DFT results

| crystal | case | method | remark | result |
|---|---|---|---|---|
| SiO2 on Si3N4 | N atom (bonded to 1 H at 1.01 Å and 2 Si at 1.71 to 1.75 Å; 5.1 Å from the defect's centre; 2.9 Å into the amorphous Si3N4 from the other interface) at an N vacancy (charge 0; spin moment 1 μB; 5.8 Å into the amorphous Si3N4 from the interface) in a stack | PBEsol ΔSCF on HSE06 geometries | atoms' shifts narrowly missed their lab check; one small model of the interface; atoms move off their sites; a lower structure may be missing | N 1s chemical shift due to initial-state effects, relative to the same atom in the defect-free system 0.15 eV; final-state relaxation contribution to the N 1s BE shift vs. the same atom with no defect -0.05 eV |
| bare NiSi(010), in the setting Pnma, whose b is the shortest axis | N atom (in C8H24N4Ta; bonded to 2 C and Ta; one of 2 alike) of reacted Ta(NMe2)5 (split into C8H24N4Ta (on Ni and Si) and C2H6N (on Ni and Si)), coverage 0.44 per nm² | r2SCAN ΔSCF on r2SCAN+rVV10 geometries | not checked against measurements; the thin slab distorts; the surface is metastable, as it has a lower form; other products may be lower | initial-state part of the N 1s shift (relative to N bonded to 2 C and Ta in gaseous Ta(NMe2)5, a mean over 5 such atoms, after adding the adsorbate-free surface's work function) 2.04 eV |